Calculated properties

rev-vdW-DF2 run on Ru(EtCp)(dmpd) adsorbed on Ru(0001) precovered with 5.0 O per nm², 1.59 nm² cell, dmpd: 2,4-dimethylpentadienyl finished: shortest bond from adsorbate H to surface Ru = 1.98 Å, longest Ru-C bond length within the adsorbate = 2.23 Å, longest C-C bond length within the adsorbate = 1.53 Å